First-principles data

Task: estimate the HSE06 ΔSCF on r²SCAN+rVV10 geometries result for a C atom (bonded to H, N and 2 C; one of 2 alike) of intact adsorbed SiH3(NiPr2) on amorphous HfO2 with 6.7 OH per nm² (coverage 0.84 per nm²) (remark: not checked against measurements; one small patch, and a learned potential made the glass).
Answer: core-level C 1s binding-energy shift (relative to C bonded to H, N and 2 C in gaseous SiH3(NiPr2)) -0.83 eV

Q: What does PBEsol ΔSCF on r²SCAN+rVV10 geometries give for a C atom (in C2H4O2; bonded to 3 H and C) of reacted acetic acid (turned into C3H7O2 (with CH3 from the slab, on Si)) on α-cristobalite SiO2(101) with OSiMe3 and OH coverages of 2.4 and 2.4 nm⁻² (surface coverage 0.61 nm⁻²) (remark: not checked against measurements; one of several forms of this termination; other products may be lower)?
A: The ΔBE(C 1s) vs. C bonded to 3 H and C in AcOH(g) is -1.74 eV.

Q: What does r²SCAN ΔSCF on r²SCAN+rVV10 geometries give for a C atom (in a molecule with no bond to the surface; bonded to H, N and C; one of 2 alike) of intact adsorbed pyrrole on amorphous Al2O3 bearing 7.2 OH groups per square nanometer (surface coverage 0.90 nm⁻²) (remark: not checked against measurements; one small patch, and a learned potential made the glass; the surface is metastable, as it has a lower form; a bond of the surface opens)?
A: The core-level C 1s binding-energy shift (relative to C bonded to H, N and C in gaseous pyrrole) is -1.02 eV, the initial-state part of the C 1s shift (relative to C bonded to H, N and C in gaseous pyrrole) is -0.09 eV and the final-state (screening) part of the C 1s shift (relative to C bonded to H, N and C in gaseous pyrrole) is -0.93 eV.

Task: estimate the PBEsol ΔSCF on r²SCAN+rVV10 geometries result for a C atom (in C13H17HfO; bonded to 3 H and C; C-C 1.49 Å) of reacted Hf(MeCp)2Me(OMe) (split into C13H17HfO (on Ru) and CH3 (on Ru)) on bare Ru(0001) surface (surface coverage 0.63 nm⁻²) (remark: not checked against measurements; other products may be lower).
Answer: core-level C 1s binding-energy shift (relative to C bonded to 3 H and C in gaseous Hf(MeCp)2Me(OMe), after adding the adsorbate-free surface's work function) -0.55 eV

Q: What does r²SCAN ΔSCF on r²SCAN+rVV10 geometries give for a C atom (in C4H9S; bonded to 2 H and 2 C; one of 2 alike) of reacted BuSH (split into C4H9S (on Mo) and H (on Mo)) on Mo(110) with half a monolayer of O adsorbed at three-fold hollows in a (2×1) pattern (surface coverage 0.89 nm⁻²) (remark: not checked against measurements; other products may be lower; the hole is probably overscreened in this small cell)?
A: The core-level C 1s binding-energy shift (relative to C bonded to 2 H and 2 C in gaseous BuSH, 1.52 and 1.53 Å from its heavy neighbours, after adding the adsorbate-free surface's work function) is -0.92 eV and the final-state (screening) part of the C 1s shift (relative to C bonded to 2 H and 2 C in gaseous BuSH, 1.52 and 1.53 Å from its heavy neighbours, after adding the adsorbate-free surface's work function) is -1.52 eV.

Task: estimate the PBEsol ΔSCF on r²SCAN+rVV10 geometries result for a C atom (in C13H17HfO; bonded to 3 C and Hf; one of 2 alike) of the adsorbed product of the step Si-H* + Hf(MeCp)2Me(OMe) → Si-Hf(MeCp)2(OMe)* + CH4 on silicon (100) surface in the 2×1 reconstruction with one hydrogen atom bonded to each dimer atom (surface coverage 0.85 nm⁻²) (remark: not checked against measurements; the product may have lower forms).
Answer: core-level C 1s binding-energy shift (relative to C bonded to 3 C and Hf in gaseous Hf(MeCp)2Me(OMe)) -0.31 eV

Q: What does RPBE ΔSCF on r²SCAN+rVV10 geometries give for a C atom (in C2H6Si; bonded to 3 H and Si; one of 2 alike) of reacted SiMe3Cl (split into C2H6Si (on Ru), CH3 (on Ru) and Cl (on Al and Ru)) on clean (110)-oriented RuAl surface (surface coverage 1.00 nm⁻²) (remark: not checked against measurements; other products may be lower)?
A: The C 1s XPS chemical shift vs. C bonded to 3 H and Si in TMCS vapor with the work function of the adsorbate-free surface added is -1.99 eV.

Task: estimate the RPBE ΔSCF on r²SCAN+rVV10 geometries result for a C atom (in C3H9Si; bonded to 3 H and Si; one of 3 alike) of the adsorbed product of the step SiHMe3 → SiMe3* + H* on bare Ir(111) surface (surface coverage 0.98 nm⁻²) (remark: not checked against measurements; the product may have lower forms).
Answer: core-level C 1s binding-energy shift (relative to C bonded to 3 H and Si in gaseous SiHMe3, after adding the adsorbate-free surface's work function) -1.60 eV